Simulation summary

SiH3Cl adsorbed on amorphous SiO2 with 4.1 OH per nm², coverage 0.69 per nm², intact | HSE06-D3//r²SCAN+rVV10 (remark: the same calculation in r2SCAN+rVV10 missed its lab check; one small patch, and a learned potential made the glass; the surface is metastable, as it has a lower form) | adsorption energy (negative if bound): -0.64 eV
CH₃C(CH₃)NC(CH₃)O* on Cu(111) | rev-vdW-DF2 (remark: this method missed its lab check) | adsorption energy (negative if bound): -0.82 eV | formation energy (against CH4(g), NH3(g), H2O(g) and H2(g)): 4.81 eV
CoCp2 adsorbed on Si(100)-(2×1), with one OH and one H on each dimer, and every OH on the same side of the row, coverage 0.85 per nm², intact | r²SCAN+rVV10 in VASP (remark: not checked against measurements; the gap nearly closes, so it's sensitive to the cell and method) | adsorption energy (negative if bound): -0.66 eV
WOF₄ adsorbed on hydroxylated α-Al₂O₃(0001) with 15.3 × 10¹⁴ bridging OH per cm², molecular adsorption, coverage 0.73 nm⁻² | ωB97M-V//r²SCAN+rVV10 (remark: not checked against measurements) | adsorption energy (negative if bound): -1.44 eV
atomic O adsorbed on Co(0001), with a full layer of H in fcc hollows, coverage 1.19 per nm² | vdW-DF2 (remark: not checked against measurements; at best metastable, as a reacted form is lower in r2SCAN+rVV10; a bond of the surface opens) | adsorption energy (negative if bound): -3.85 eV | adsorption energy (against half a free O2 molecule): -1.16 eV
MoO2Cl2 adsorbed on amorphous HfO2 with 6.7 F per nm², coverage 0.84 per nm², intact | rev-vdW-DF2//r²SCAN+rVV10 (remark: not checked against measurements; one small patch, and a learned potential made the glass; the surface is metastable, as it has a lower form; at best metastable, as a reacted form is lower in r2SCAN+rVV10) | adsorption energy (negative if bound): -1.12 eV
Hf(NEtMe)4 adsorbed on Mo(110), with half a layer of O in threefold hollows (2×1), coverage 0.55 per nm², intact | rev-vdW-DF2 (remark: not checked against measurements; at best metastable, as a reacted form is lower in r2SCAN+rVV10) | adsorption energy (negative if bound): -1.80 eV
atomic H adsorbed on bare Si0.5Ge0.5(100), with buckled dimers (p(2×2)), 0.82 adsorbates per nm² | r²SCAN+rVV10 (remark: this method missed its lab check; one random arrangement of the alloy) | adsorption energy (negative if bound): -3.10 eV | adsorption energy (against half a free H2 molecule): -0.77 eV